DFT results

Si₀.₆Nd₀.₄O₁.₈ on 4H-SiC | r2SCAN with hybrid band edges (remark: a learned potential made the glass; this method failed a lab check: barrier for electrons; 4f levels left out) | conduction band offset (insulator relative to the semiconductor) 1.98 eV